DFT results

Crystal  Space group  Case  Functional  Remark  Result
germanium carbide  #8  -1.2% [010] uniaxial strain  PBE  -  average volume per atom 12.7 Å³/atom
Ti$_{3}$Ni$_{3}$Ge$_{2}$Si  #174  -  PBE  -  average volume per atom 13.8 Å³/atom
Zr$_{2}$Ti$_{2}$CN$_{3}$  #166  (0001) plane strained biaxially by +0.75%  r2SCAN  -  DOS near E$_{F}$ (about ±0.2 eV) 0.336 states/eV per atom; total energy per atom referenced to zero strain 1.706 meV atom⁻¹; average of the two in-plane principal stresses (tension taken as positive) 3.578 GPa
LiY$_{2}$Zn$_{8}$In  #47  -  PET-MAD-S 1.6 (machine-learned potential)  without LO-TO splitting  ω$_{max}$(Γ) 328 cm⁻¹
CoFePt3Ni3  P-4m2  -  PET-OMat-S (machine-learned potential)  -  stiffness matrix element C44 108.8 GPa; Hill-averaged Poisson ratio 0.291; longitudinal wave speed c$_{L}$ in a polycrystal 4.546 km/s; polycrystalline transverse sound velocity 2.467 km/s; elastic-constant Debye temperature T$_{D}$ 349.3 K
niobium monophosphide  #225  -  PBEsol  -  Hill shear modulus 88.52 GPa; E$_{VRH}$ 229.1 GPa; stiffness matrix element C11 448.4 GPa; stiffness matrix element C12 54.21 GPa; stiffness matrix element C44 48.32 GPa
GeBi2Te4  I-4m2  -  MACE-MPA-0 (machine-learned potential)  -  lowest zone-center optical phonon frequency (negative if imaginary) -89.47 cm⁻¹
TiTaAl$_{4}$  #74  +3% [010] uniaxial strain  MACE-MPA-0 (machine-learned potential)  -  average volume per atom 16.0 Å³/atom